Computed values

With HSE06 hybrid DFT, we obtain for the O-As pair (O_{i}–As_{Si}) in diamond cubic elemental silicon in No. 227 a total spin moment for q = +1 of 0 μ_B.

With r2SCAN meta-GGA, we obtain for a (10-11)-oriented Zr5Sn3 surface in No. 193 (2 Zr termination above Sn) an electron work function of 3.54 eV.

Calculations on substitutional N on the S site in orpiment (diarsenic trisulfide) in No. 14 (Wyckoff 4e, x = 0.39, y = 0.62, z = 0.9) with r²SCAN+rVV10 with HSE06 band edges yield a photoluminescence linewidth at 300 K for recombination of a conduction-band electron with the defect in charge state 0 of 0.39 eV.

Calculations on the (10-1) surface of Sc2Te3 in C2/m (ending in Sc2Te3 over Sc2Te3) with r²SCAN+rVV10 yield an average surface stress (f_xx + f_yy)/2 (positive in tension) of 0.8 N/m.

With r²SCAN with HSE06 band edges, we obtain for a Sc antisite on the Mg site in magnesium scandium sulfide in No. 227 a (+/0) donor level above the valence band of 2.59 eV and a (+/0) donor level below the conduction band of 0.04 eV.

Calculations on Ce on Cd's site in Cd3ZnTe4 in I-42m (site 2a at 0 0 0, in the growth that favours it most) with r²SCAN+rVV10 with HSE06 band edges (remark: further charges may be stable) yield a defect formation energy ΔH_D,q (q = +2, E_F = E_V) of 1.13 eV and a defect formation energy ΔH_D,q (q = +1, E_F = E_V) of 0.53 eV.

With r²SCAN+rVV10, we obtain for the neutral Te vacancy in CdI2-type hafnium(IV) telluride (Te-rich regime) a formation energy before geometry optimization of 3.71 eV.

Calculations on a Lu antisite on the Nb site in fergusonite lutetium orthoniobate with r²SCAN with HSE06 band edges (remark: further charges may be stable) yield a N_unpaired (q = 0) of 0.00, a N_unpaired (q = -1) of 1 and a N_unpaired (q = -2) of 0.00.

With r²SCAN with HSE06 band edges, we obtain for substitutional Eu on the Mg site in triclinic magnesium pyrovanadate (site multiplicity 2, Wyckoff letter i, coordinates 0.07, 0.29, 0.58) a (2+/+) double donor level above the valence band of 0.47 eV, a (2+/+) double donor level below the conduction band of 3.85 eV, a (+/0) donor level above the valence band of 2.79 eV and a (+/0) donor level below the conduction band of 1.53 eV.

Calculations on a (1 0 -1)-oriented Ge2TeS surface in No. 11 (Te termination above Ge, from the bulk band edges) with r2SCAN meta-GGA yield a VBM depth below vacuum of 4.59 eV.

With r²SCAN+rVV10 with HSE06 band edges, we obtain for As on Zn's site in K4ZnAs2 in R-3m a photoluminescence linewidth at 300 K for recombination of a conduction-band electron with the defect in charge state +1 of 0.36 eV.

With r2SCAN meta-GGA, we obtain for the (0001) surface of Ca5Bi3O12 in P-62m (ending in Bi3O6 over Ca5O6) an electron work function of 5.40 eV.

With r²SCAN with HSE06 band edges, we obtain for a Ba antisite on the Sr site in BaSrO2 in No. 166 (growth conditions most conducive to defect formation) a defect formation energy ΔH_D,q (q = +1, E_F = E_V) of -0.43 eV and a defect formation energy ΔH_D,q (q = 0, E_F = E_V) of 0.25 eV.

With r2SCAN meta-GGA, we obtain for a (1 1 0)-oriented Zn3MnSe4 surface in No. 121 (Zn2Se2 termination above ZnMnSe2, from the bulk band edges) a conduction band minimum below the vacuum level of 4.01 eV.

Calculations on a (1 0 1)-oriented C14H28CoN2O12 surface in No. 2 (H2N (out of H5NO2) termination above 2 C (out of C2O), 2 C (out of C2H), 2 H (out of 3 H) and C, from the bulk band edges) with HSE06 hybrid DFT yield a VBM depth below vacuum of 6.37 eV.

Calculations on a (0 0 1)-oriented FeNi3 surface in No. 12 (Ni termination above Ni and Fe and, on the other side, Ni termination above Fe) with r2SCAN meta-GGA yield an averaged surface energy E_surf of 2.60 J/m² and a tensile surface stress averaged over both faces and all in-plane directions of 1.7 N/m.

With r²SCAN with HSE06 band edges, we obtain for substitutional Se on the P site in beryllium diphosphide in No. 15 (at (0.17, 0.06, 0.92), Wyckoff 8f, defect E_form minimized over allowed chemical potentials) an E_form (E_F at midgap) of 1.54 eV.

Calculations on a random solid solution of ZnGe0.5Si0.5As2 in No. 122 with HSE06 hybrid DFT yield a calculated E_gap of 1.50 eV.

With r2SCAN meta-GGA, we obtain for a (1 1 0)-oriented ErRh3Si2 surface in No. 74 (half a layer of Rh termination above Si) a surface energy σ of 2.19 J/m².

With r2SCAN meta-GGA, we obtain for a (1 1 0)-oriented AlTa7N8 surface in No. 225 (half a layer of Ta termination above 2 N) an outward displacement of the outermost Ta atoms relative to the slab centre of -0.24 Å.

Calculations on a dilute solid solution of chromium in PrPdZn in No. 189 with r2SCAN meta-GGA (remark: it replaces Zn; 4f moments left out) yield an E_sol at the solubility limit of 0.66 eV, a misfit volume ΔV of 3.2 Å³ per solute atom and an impurity moment μ_imp of 3.8 μ_B.

With r2SCAN meta-GGA, we obtain for a random alloy of Ta3B1.5Ga0.5 in P4/mbm a volume per atom of 13.5 Å3/atom.

With HSE06 hybrid DFT, we obtain for the N vacancy in SrSi7N10 in No. 7 (position 2a, x/a = 0.63, y/b = 0.13, z/c = 0.3) (remark: further charges may be stable) a (−/2−) double acceptor level above the valence band of 4.48 eV, a (−/2−) double acceptor level below the conduction band of 0.84 eV, a (2−/3−) triple acceptor level above the valence band of 4.78 eV and a (2−/3−) triple acceptor level below the conduction band of 0.55 eV.

With r2SCAN meta-GGA, we obtain for the (101) surface of Hf2Zn in I4/mmm (ending in Hf over Hf and, on the other side, ending in Zn over Hf) an averaged surface energy E_surf of 2.09 J/m² and a tensile surface stress averaged over both faces and all in-plane directions of 2.4 N/m.

With r²SCAN+rVV10, we obtain for a self-localized electron in gallium sesquitelluride in No. 9 (remark: no self-trapped carrier was found) an E_trap of 0.00 eV.

Calculations on the Zn vacancy in wurtzite-stannite CZGeS in No. 31 (growth conditions most conducive to defect formation) with r²SCAN with HSE06 band edges (remark: further charges may be stable) yield an E_form (E_F at midgap) of 0.74 eV.

With r²SCAN+rVV10 with HSE06 band edges, we obtain for substitutional Sn on the In site in CdInAsS in No. 160 a (+/0) donor level above the valence band of 0.91 eV and a (+/0) donor level below the conduction band of 0.01 eV.

Calculations on substitutional Mg on the In site in CaInF5 in No. 15 with r²SCAN with HSE06 band edges (remark: further charges may be stable) yield a photoluminescence linewidth at 300 K for recombination of a conduction-band electron with the defect in charge state 0 of 0.97 eV.

With r2SCAN meta-GGA, we obtain for a (1 0 0)-oriented CoNi8 surface in No. 139 (3 Ni termination above CoNi2) an outward displacement of the outermost Ni atoms relative to the slab centre of -0.08 Å.

Calculations on a (1 0 5)-oriented Ag3InAl2Se6 surface in No. 82 (AlSe termination above Se, from the bulk band edges) with HSE06 hybrid DFT yield a VBM depth below vacuum of 6.31 eV.

Calculations on a random solid solution of (Ta0.75Ru0.25)2O5 in No. 15 with HSE06 hybrid DFT yield a calculated E_gap of 2.20 eV.

Calculations on an O interstitial in Sr3CaO4 in No. 65 with r²SCAN with HSE06 band edges yield a (0/2−) transition level above the valence band of 2.97 eV and a (0/2−) transition level below the conduction band of 1.84 eV.